Simulation summary

Compound & System & Functional & Remark & Result \\
\hline
gaseous AsMe3 & name: trimethylarsine & binary-encounter-Bethe (BEB) theory on Hartree-Fock orbitals with an ωB97M-V threshold & not checked against measurements & maximum of the total ionization cross section σ$_{ion}$(E) for electron collisions 13.0 Å²; electron energy at the ionization cross section maximum 68 eV \\
gaseous VCp & name: (cyclopentadienyl)vanadium & binary-encounter-Bethe (BEB) theory on Hartree-Fock orbitals with an ωB97M-V threshold & not checked against measurements; Hartree-Fock's electronic state may differ from DFT's & maximum of the total ionization cross section σ$_{ion}$(E) for electron collisions 14.8 Å²; electron energy at the ionization cross section maximum 68 eV \\
gaseous AlOCl & name: chlorooxoaluminium & binary-encounter-Bethe (BEB) theory on Hartree-Fock orbitals with an ωB97M-V threshold & not checked against measurements & maximum of the total ionization cross section σ$_{ion}$(E) for electron collisions 7.52 Å²; electron energy at the ionization cross section maximum 73 eV \\
gaseous Ga(O)H & name: hydridooxogallium & binary-encounter-Bethe (BEB) theory on Hartree-Fock orbitals with an ωB97M-V threshold & not checked against measurements & maximum of the total ionization cross section σ$_{ion}$(E) for electron collisions 5.38 Å²; electron energy at the ionization cross section maximum 81 eV \\
gaseous Si(NMe2)3(OiPr) & name: tris(dimethylamino)(isopropoxy)silane & binary-encounter-Bethe (BEB) theory on Hartree-Fock orbitals with an ωB97M-V threshold & not checked against measurements & maximum of the total ionization cross section σ$_{ion}$(E) for electron collisions 34.7 Å²; electron energy at the ionization cross section maximum 78 eV \\
gaseous SnFI2 & name: fluorodiiodotin & binary-encounter-Bethe (BEB) theory on Hartree-Fock orbitals with an ωB97M-V threshold & not checked against measurements & maximum of the total ionization cross section σ$_{ion}$(E) for electron collisions 14.1 Å²; electron energy at the ionization cross section maximum 60 eV \\
gaseous InMe(OSiH3) & name: methyl(siloxo)indium & binary-encounter-Bethe (BEB) theory on Hartree-Fock orbitals with an ωB97M-V threshold & not checked against measurements & maximum of the total ionization cross section σ$_{ion}$(E) for electron collisions 12.4 Å²; electron energy at the ionization cross section maximum 75 eV \\
gaseous SiFCl & name: chlorofluorosilylene & binary-encounter-Bethe (BEB) theory on Hartree-Fock orbitals with an ωB97M-V threshold & - & maximum of the total ionization cross section σ$_{ion}$(E) for electron collisions 6.79 Å² \\
gaseous AlCl(OtBu) & name: (tert-butoxo)chloroaluminium & binary-encounter-Bethe (BEB) theory on Hartree-Fock orbitals with an ωB97M-V threshold & not checked against measurements & maximum of the total ionization cross section σ$_{ion}$(E) for electron collisions 17.5 Å²; electron energy at the ionization cross section maximum 74 eV \\
gaseous SbHMe2 & name: hydridodimethylantimony & binary-encounter-Bethe (BEB) theory on Hartree-Fock orbitals with an ωB97M-V threshold & not checked against measurements & maximum of the total ionization cross section σ$_{ion}$(E) for electron collisions 11.1 Å²; electron energy at the ionization cross section maximum 63 eV \\
gaseous AlH(NHtBu) & name: (tert-butylamido)hydridoaluminium & binary-encounter-Bethe (BEB) theory on Hartree-Fock orbitals with an ωB97M-V threshold & not checked against measurements & maximum of the total ionization cross section σ$_{ion}$(E) for electron collisions 16.4 Å²; electron energy at the ionization cross section maximum 70 eV \\
gaseous AlH2Br & name: bromodihydridoaluminium & binary-encounter-Bethe (BEB) theory on Hartree-Fock orbitals with an ωB97M-V threshold & not checked against measurements & maximum of the total ionization cross section σ$_{ion}$(E) for electron collisions 7.92 Å²; electron energy at the ionization cross section maximum 58 eV \\
gaseous SeF2 & name: selenium difluoride & binary-encounter-Bethe (BEB) theory on Hartree-Fock orbitals with an ωB97M-V threshold & not checked against measurements & maximum of the total ionization cross section σ$_{ion}$(E) for electron collisions 5.27 Å²; electron energy at the ionization cross section maximum 94 eV \\
gaseous ZrCpBr & name: bromo(cyclopentadienyl)zirconium & binary-encounter-Bethe (BEB) theory on Hartree-Fock orbitals with an ωB97M-V threshold & not checked against measurements; Hartree-Fock's electronic state may differ from DFT's & maximum of the total ionization cross section σ$_{ion}$(E) for electron collisions 19.8 Å²; electron energy at the ionization cross section maximum 66 eV \\
gaseous Co(O)H2 & name: dihydridooxocobalt & binary-encounter-Bethe (BEB) theory on Hartree-Fock orbitals with an ωB97M-V threshold & not checked against measurements; Hartree-Fock's electronic state may differ from DFT's; a species has a lower, rearranged form & maximum of the total ionization cross section σ$_{ion}$(E) for electron collisions 4.97 Å²; electron energy at the ionization cross section maximum 100 eV \\
gaseous SnFCl & name: chlorofluorotin & binary-encounter-Bethe (BEB) theory on Hartree-Fock orbitals with an ωB97M-V threshold & - & maximum of the total ionization cross section σ$_{ion}$(E) for electron collisions 7.55 Å² \\
gaseous Te(OH)(OiPr) & name: hydroxo(isopropoxo)tellurium & binary-encounter-Bethe (BEB) theory on Hartree-Fock orbitals with an ωB97M-V threshold & not checked against measurements & maximum of the total ionization cross section σ$_{ion}$(E) for electron collisions 15.5 Å²; electron energy at the ionization cross section maximum 76 eV \\
gaseous SiHFI & name: fluoroiodosilyl radical & binary-encounter-Bethe (BEB) theory on Hartree-Fock orbitals with an ωB97M-V threshold & not checked against measurements & maximum of the total ionization cross section σ$_{ion}$(E) for electron collisions 9.12 Å²; electron energy at the ionization cross section maximum 63 eV \\
gaseous BHI & name: hydridoiodoboron & binary-encounter-Bethe (BEB) theory on Hartree-Fock orbitals with an ωB97M-V threshold & not checked against measurements & maximum of the total ionization cross section σ$_{ion}$(E) for electron collisions 7.75 Å²; electron energy at the ionization cross section maximum 56 eV \\
gaseous SiCl(OH)2 & name: chlorodihydroxosilicon & binary-encounter-Bethe (BEB) theory on Hartree-Fock orbitals with an ωB97M-V threshold & not checked against measurements & maximum of the total ionization cross section σ$_{ion}$(E) for electron collisions 9.03 Å²; electron energy at the ionization cross section maximum 80 eV \\
gaseous LaCl2(NHMe) & name: dichloro(methylamido)lanthanum & binary-encounter-Bethe (BEB) theory on Hartree-Fock orbitals with an ωB97M-V threshold & not checked against measurements; Hartree-Fock's electronic state may differ from DFT's & maximum of the total ionization cross section σ$_{ion}$(E) for electron collisions 16.6 Å²; electron energy at the ionization cross section maximum 71 eV \\
gaseous TaI & name: tantalum monoiodide & binary-encounter-Bethe (BEB) theory on Hartree-Fock orbitals with an ωB97M-V threshold & not checked against measurements; Hartree-Fock's electronic state may differ from DFT's; a ground state's spin is unsure & maximum of the total ionization cross section σ$_{ion}$(E) for electron collisions 11.8 Å²; electron energy at the ionization cross section maximum 52 eV \\
gaseous AlCl3(OH2) & name: aquatrichloroaluminium & binary-encounter-Bethe (BEB) theory on Hartree-Fock orbitals with an ωB97M-V threshold & not checked against measurements & maximum of the total ionization cross section σ$_{ion}$(E) for electron collisions 13.8 Å²; electron energy at the ionization cross section maximum 72 eV \\
gaseous Zr(SH)3 & name: tris(sulfanyl)zirconium & binary-encounter-Bethe (BEB) theory on Hartree-Fock orbitals with an ωB97M-V threshold & not checked against measurements; Hartree-Fock's electronic state may differ from DFT's & maximum of the total ionization cross section σ$_{ion}$(E) for electron collisions 16.3 Å²; electron energy at the ionization cross section maximum 62 eV \\